{"formula": "I6Na2Te", "sg": "R-3", "xc": "r²SCAN+rVV10", "theoretical band gap of the free-standing monolayer [eV]": 2.52}
{"formula": "LiSnS2", "sg": "P-3m1", "xc": "PBEsol", "volume [Å^3/atom]": 19.2}
{"formula": "Au2AsS2", "sg": "C2/m", "xc": "r²SCAN+rVV10", "volume [Å^3/atom]": 22.9}
{"formula": "Sr2FeSnO6", "sg": "P21/c", "xc": "r²SCAN+U", "ΔHf [eV per atom]": -2.35}
{"formula": "Ag2BaSi2", "sg": "I4/mmm", "case": "spin-paired calculation", "xc": "r²SCAN", "volume [Å^3/atom]": 21.8}
{"formula": "NaLaNb2O7", "sg": "I-4m2", "xc": "r²SCAN", "volume [Å^3/atom]": 14.7}
{"formula": "AgCl2Cs", "sg": "P2/m", "xc": "DD-r²SCANH with spin-orbit coupling", "difference between the lowest direct and fundamental band gaps (E_dir − Eg) in DD-r2SCANH [eV]": 0.32}
{"formula": "B2C2Ca", "sg": "P4/mbm", "xc": "r²SCAN", "net magnetic moment μ [μ_B/atom]": 0.00}
{"formula": "Be4Co2Hf12Sn", "sg": "Immm", "case": "spin-paired calculation", "xc": "r²SCAN", "theoretical E_gap [eV]": 0.00}
{"formula": "CaOs2P2", "sg": "I4/mmm", "xc": "r²SCAN+rVV10", "net magnetic moment μ [μ_B/atom]": 0.00}
{"formula": "CdMnO3", "sg": "Pnma", "xc": "r²SCAN", "highest magnetic moment on any atom [Bohr magnetons]": 2.47, "saturation magnetic polarisation Js [T]": 0.00, "ferromagnetic stabilization energy relative to the lowest competing magnetic order [meV per magnetic atom]": -18}
{"formula": "NbTiZn", "sg": "Cm", "xc": "r²SCAN", "volume [Å^3/atom]": 16.5}